| formula | symmetry | theory | onset of direct absorption at 1 per μm [eV] | computed onset above band gap [eV] | onset of direct absorption at 10 per μm [eV] | direct absorption at 589 nm [per μm] | efficiency of an ideal solar cell 0.5 μm thick by direct absorption [%] |
|---|---|---|---|---|---|---|---|
| Rb2KNpF8 | I-4m2 | r²SCAN shifted to the HSE06 gap | 5.26 | 1.88 | 5.65 | 0.00 | 0.2 |
| K2SnCl4F2 | C2/m | r²SCAN+rVV10 shifted to the HSE06 gap | 5.35 | 0.66 | 5.76 | 0.00 | 0.0 |
| BaZnAlF7 | P21/c | r²SCAN shifted to the HSE06 gap | 9.03 | 0.80 | 9.67 | 0.00 | 0.0 |
| KPbTiCl6 | Cc | r²SCAN+U+rVV10 shifted to the HSE06 gap | 2.82 | 0.09 | 4.60 | 0.00 | 2.7 |
| KPH2S2 | C2/c | r²SCAN shifted to the HSE06 gap | 4.69 | 0.12 | 5.15 | 0.00 | 0.0 |
| BiGaGeO5 | C2/c | r²SCAN shifted to the HSE06 gap + spin-orbit coupling | 3.81 | 0.40 | 4.13 | 0.00 | 0.5 |
| BaSrBiNbO6 | P222 | r²SCAN shifted to the HSE06 gap | 3.51 | 0.13 | 3.78 | 0.00 | 1.3 |
| C10H11BrO3 | Cc | r²SCAN+rVV10 shifted to the HSE06 gap | 4.86 | 0.02 | 4.90 | 0.00 | 0.0 |